First-principles data

| Compound | Case | Functional | Remark | Result |
|---|---|---|---|---|
| a free-standing (100) film of 8 cation layers cut from tetragonal (P42/nmc) Hf0.5Zr0.5O2 | indexed on a 3.6 × 3.6 × 5.2 Å cell, Hf and Zr in alternate planes, at +1.5% biaxial strain, bare | r2SCAN on r2SCAN+rVV10 geometries | not checked against measurements; the film left that phase as it relaxed, and what it became depends on the search | (E_slab − N·E_bulk)/(2A), with E_bulk at the same strain as the slab 1.322 J/m²; formation energy from unstrained monoclinic (P21/c) bulk 514.4 meV per cation; absolute vacuum-level difference between the two surfaces 0.00 eV |
| freestanding (011)-oriented HfO₂ thin film 8 cation layers thick, cut from the ferroelectric orthorhombic Pca2_1 phase | polar axis ∥ c, biaxial strain ε = +1.5%, uncapped | r2SCAN+rVV10 | not checked against measurements; includes the effect of the field from its faces' net charge; it may have no barrier to the lower form; only metastable | (E_slab − N·E_bulk)/(2A), with E_bulk at the same strain as the slab 2.086 J/m²; formation energy from unstrained monoclinic (P21/c) bulk 685.8 meV per cation; E_rel with respect to the lowest minimum located for this film 83 meV per cation |
| a free-standing (101) film of 8 cation layers cut from polar orthorhombic (Pca21) ZrO2 | polar axis c, with 3 HCl taken up on each face per 37 Å² cell | r2SCAN on r2SCAN+rVV10 geometries | not checked against measurements; includes the effect of the field from its faces' net charge; it may have no barrier to the lower form; only metastable | slab energy in excess of the bulk crystal and free HCl at 0 K, divided by the total area of both surfaces 0.032 J/m²; energy with respect to the bulk monoclinic (P21/c) phase and isolated HCl at 0 K 59.3 meV per cation; energy of adsorption on the initially bare film, per HCl (negative when energetically favoured) -1.442 eV |
| a free-standing (0001) film of 4 cation layers cut from hexagonal (P-3m1) La2O3 | indexed on a 3.9 × 3.9 × 6.1 Å cell, 2×2 cell, with 7 H2O taken up on each face per 53 Å² cell | one-shot HSE06 on r2SCAN+rVV10 orbitals and geometries | not checked against measurements; the film left that phase as it relaxed, and what it became depends on the search; the phase may yet survive in DFT | slab energy in excess of the bulk crystal and free H₂O at 0 K, divided by the total area of both surfaces -1.211 J/m²; energy relative to the bulk hexagonal (P-3m1) phase and free H2O at 0 K -504.6 meV per cation |